ωB97M-V//r2SCAN+rVV10 run on hydroxylated m-ZrO2(-111) with 4.5 bridging OH/nm², reaction C2H5O* → C2H4 + O* + H* at a full inhibitor layer of ethanol (bound by EtOH + OH* → C2H5O* + H2O; 4.5 per nm²), 1.33 nm² cell (remark: r2SCAN+rVV10 missed its lab check on layers' densities and losses) finished: activation barrier = 1.76 eV, reaction energy to the adsorbed products = 0.89 eV, overall reaction energy to the desorbed, non-interacting products = 1.32 eV, energy required to desorb the gaseous product = 0.43 eV